r2SCAN+rVV10 on a learned potential's paths gives Ba migration by the vacancy mechanism in BaTe2 (I4/mcm) (charge: 2, path: the easiest that leads in all three directions) a migration barrier in all three directions of 1.23 eV. r2SCAN+U predicts that the (010) facet of LaMn₄O(BO₃)₃ (Cm) (terminated by O over B) has a moment within spheres of topmost atoms (Mn) of 4.00 μB. r2SCAN with HSE06 band edges gives a Geᵢ center in SrCa₃Ge₂ (Pmc2₁) (remark: further charges may be stable) a unpaired electrons (charge +2) of 0.00, a unpaired electrons (charge +1) of 1, a unpaired electrons (charge 0) of 0.00 and a unpaired electrons (charge -2) of 0.00. HSE06 gives the (01-18) facet of PbSnTe₂ (R3m) (terminated by Sn over Te, from the bulk band edges) an electron affinity of 3.8 eV. r2SCAN predicts that a dilute As solute in khatyrkite (copper dialuminide) (remark: it replaces Al) has a heat of solution at saturation of 1.74 eV, a change of volume of 2.7 Å³ per solute atom and a strongest binding with a neighbouring vacancy of 0.31 eV. r2SCAN gives diffusion of interstitial Ti in silicon carbide (3C, q = +4) (remark: this method missed its lab check) a migration barrier (in all three dimensions) of 3.50 eV. HSE06 predicts that a F_O center in strontium yttrium oxide (Fd-3m) (remark: further charges may be stable) has a transition level above valence band (+1/-1) of 5.13 eV and a transition level below conduction band (+1/-1) of 0.15 eV. r2SCAN predicts that the Ta_Mo-Cl_S associate in molybdenite (molybdenum disulphide) (P6₃/mmc) has a binding energy (positive if they attract) (Cl_S(+1) + Ta_Mo(-1) → Cl_S–Ta_Mo(0)) of 0.64 eV and a binding energy (positive if they attract) (Cl_S(0) + Ta_Mo(-1) → Cl_S–Ta_Mo(-1)) of 0.22 eV. r2SCAN+rVV10 gives the (01-12) facet of ZnSnSbAs (R3m) (terminated by As over Sb) a work function of 5.2 eV. r2SCAN with HSE06 band edges predicts that a Taᵢ center in tetragonal yttrium tantalate (I4₁/a) (remark: further charges may be stable) has a unpaired electrons (charge +5) of 0.00, a unpaired electrons (charge +4) of 1, a unpaired electrons (charge +3) of 0.00, a unpaired electrons (charge +1) of 0.00, a unpaired electrons (charge 0) of 1 and a unpaired electrons (charge -1) of 0.00. r2SCAN+rVV10 predicts that the (130) facet of BaYAgSe₂S (Cmcm) (terminated by Ag over BaS) has a calculated gap at face of 1.66 eV. HSE06 gives the (101) facet of Sr₃Fe₂O₅ (Immm) (terminated by half a layer of O over FeO, O and Sr, from the bulk band edges) an electron affinity of 2.6 eV. RPA+ on HSE06's orbitals gives F migration by the interstitial mechanism in CdTe (zinc-blende, charge -1) (remark: this method missed its lab check) a migration barrier (in all three dimensions) of 0.97 eV. r2SCAN with HSE06 band edges gives Se vacancy in Cu3PSe4 (I-42m) (in the growth that favours it most) (remark: further charges may be stable) a formation energy with Fermi level at valence band top (charge 0) of 1.21 eV. r2SCAN predicts that the (20-1) facet of Ba₂RuF₈ (C2/m) (terminated by F over F and Ba) has a filled surface states above valence top of 0.15 eV and a tensile surface stress averaged over directions of 0.3 N/m. r2SCAN+rVV10 with HSE06 band edges gives a V_Al center in Ba₃Al₃As₅ (R-3c) (site 18e at 0.27 0 0.25) (remark: further charges may be stable) a unpaired electrons (charge +2) of 1, a unpaired electrons (charge +1) of 0.00, a unpaired electrons (charge -1) of 0.00 and a unpaired electrons (charge -3) of 0.00.